Simulation summary

compound; system; theory; shortest distance from the molecule's O to the surface's Mo [Å]; height of the precursor's Mo relative to the undisturbed layer's topmost non-H atom [Å]; Bader net charge of the adsorbate [e]
bare Mo(110) surface; "MoO2Cl2 adsorbed on a full inhibitor layer of acetic acid (bound by AcOH → C2H3O* + O* + ½ H2; 3.9 per nm²), less one molecule per cell,, supercell area of 1.54 nm²"; r2SCAN+rVV10; 2.14; -0.6; -1.23